Calculated properties

4H-SiC [P63mc], Al on Si's site next to Al on Si's site, 4H polytype, charge -1, spin 1/2, on the hexagonal site of Si and the hexagonal site of Si, about Cs symmetry, nucleus: Si with 4 C at 1.87 to 1.90 Å, 4.77 Å from the atom with the most spin, mean of 2 alike / hybrid DFT (HSE06) (remark: rough, as it's sensitive to the k-mesh; the isotropic part lacks core polarization) / ²⁹Si A-tensor principal component of least magnitude: 10.1 MHz / middle principal silicon-29 HFC value by magnitude: 18.8 MHz / largest-magnitude principal component of A(²⁹Si): 19.8 MHz
Si, defect pair of substitutional In and substitutional S, charge 0, spin 1/2, about C3v symmetry, nucleus: Si with 4 Si at 2.35 to 2.36 Å, 3.86 Å from the atom with the most spin, mean of 3 alike / hybrid DFT (HSE06) (remark: probably depends on the cell's size; the isotropic part lacks core polarization) / ²⁹Si A-tensor principal component of least magnitude: -12.6 MHz / middle principal silicon-29 HFC value by magnitude: -12.9 MHz / largest-magnitude principal component of A(²⁹Si): -14.7 MHz